Calculated properties

crystal, case, theory, remark, "pseudocubic lattice parameter, shortest axis [angstrom]", middle pseudocubic lattice parameter [angstrom], longest edge of the pseudocubic cell [angstrom]
ZrO2 in the antipolar orthorhombic Pbca structure with a non-compensated O vacancy content of 3.12% (per O site), "Zr32O62 cell, energetically most favorable orientation of this phase when held to the polar phase's (111) plane at +2% equibiaxial strain", DFT (r2SCAN), not checked against measurements, 5.101, 5.119, 5.318
"o-ZrO2 (Pca2₁, polar) with 1.56% of O sites vacant and uncompensated", "Zr32O63 cell, energetically most favorable orientation of this phase when held to the polar phase's (111) plane at 0% equibiaxial strain", DFT (LDA), not checked against measurements, 5.017, 5.021, 5.211
antipolar orthorhombic (Pbca) ZrO2 with Ga on 12.5% of the cation sites and compensating vacancies on 3.12% of the O sites, "clamped to the polar phase's (001) plane at 0% biaxial strain, in its own lowest orientation, one quasi-random Zr28Ga4O62 cell", DFT (r2SCAN), not checked against measurements, 5.053, 5.054, 5.283
antipolar Pbca phase of Hf0.5Zr0.5O2 with Ba substituted on 3.12% of the cation sites and 1.56% of the O sites vacant for charge compensation, "film constrained in plane to the (001) net of the polar phase, biaxially strained by -1%, own lowest-energy orientation, alloy modeled by one Zr16Hf15BaO63 SQS", r2SCAN+rVV10, not checked against measurements, 4.992, 5.122, 5.219
polar orthorhombic (Pca21) Hf0.5Zr0.5O2 with Sr on 6.25% of the cation sites and compensating vacancies on 3.12% of the O sites, "clamped to the polar phase's (001) plane at +2% biaxial strain, in its own lowest orientation, one quasi-random Hf15Zr15Sr2O62 cell", r2SCAN+rVV10, not checked against measurements, 4.995, 5.146, 5.380
antipolar orthorhombic (Pbca) HfO2 with Ca on 6.25% of the cation sites and Ta on 12.5% of the cation sites, "stress-free, one quasi-random Hf26Ta4Ca2O64 cell", DFT (r2SCAN), not checked against measurements, 5.006, 5.069, 5.230
antipolar orthorhombic (Pbca) ZrO2 with N on 3.12% of the anion sites and H on 3.12% of the anion sites, "Zr32O60N2H2 supercell, zero stress", DFT (PBEsol), not checked against measurements, 5.025, 5.087, 5.243
tetragonal (P42/nmc) phase of Hf0.5Zr0.5O2 with cation-site Y on 12.5% of cation sites and anion-site F on 6.25% of anion sites, "0 GPa, Hf14Zr14Y4O60F4 quasirandom supercell, single configuration", DFT (r2SCAN), not checked against measurements, 5.119, 5.120, 5.250